According to PBE0-D3(BJ)//ωB97X-D3(BJ), the gas-phase dissociative electron attachment e⁻ + TiF4(CO) → TiF3(CO)⁻ + F (remark: not checked against measurements) has an E$_{th}$ (thermochemical, 0 K) of 3.28 eV.
According to B2GP-PLYP-D3(BJ)//ωB97X-D3(BJ), gas-phase dissociative attachment (e + Zr(SiH$_{3}$)Cl$_{3}$ → SiH$_{3}$ + ZrCl$_{3}$⁻) (remark: not checked against measurements; a ground state's spin is unsure; spin-contaminated) has an E$_{th}$ (thermochemical, 0 K) of 1.12 eV.